DFT results

CoPdSi2 (Pmc21, orthorhombic) by PET-OMat-S (machine-learned potential) => arithmetic mean of the Voigt and Reuss shear moduli 80.32 GPa, modulus of elasticity (Hill average) 207.6 GPa, Hill-averaged Poisson ratio 0.292, aggregate compressional wave velocity V_P 6.289 km s⁻¹, S-wave velocity of the polycrystalline material 3.406 km s⁻¹, Debye temperature from elastic wave velocities 477.8 K
AgMg2AlSe4 (I-42m, tetragonal) by GGA-PBEsol => formation energy -0.90 eV per atom
zinc-blende AlAs (F-43m), +3% uniaxial strain along [110] by HSE => calculated energy band gap 1.88 eV; vs lab value: unstrained AlAs (zincblende, F-43m): band gap 2.15 eV (300 K, indirect)
Hf2GaO (P63/mmc, hexagonal) by HSE => near-Fermi-level density of states (DOS, window half-width ≈ 0.2 eV) 0.442 states/eV per atom, arithmetic mean of the Voigt and Reuss shear moduli 88.82 GPa, modulus of elasticity (Hill average) 225.0 GPa, second-order elastic constant C11 282.6 GPa, second-order elastic constant C12 83.54 GPa, second-order elastic constant C13 118.7 GPa